First-principles data

| compound | system | theory | remark | quadrupole coupling C_Q of ¹⁷O [MHz] | field-gradient asymmetry η |
|---|---|---|---|---|---|
| non-crystalline InGaZnO4 formed by cooling at 270 kelvin per picosecond | O atom (bonded to 2 In and 2 Zn; 3.37 Å from the defect) at an O vacancy (charge +2; the missing O was bonded to 1 In, 1 Ga and 2 Zn; nearest metals Zn at 1.6 Å, In at 2.3 Å, Zn at 2.3 Å, Ga at 2.7 Å and In at 3.4 Å) | r2SCAN meta-GGA | such values missed their lab check; a learned potential made the glass | 1.87 | 0.32 |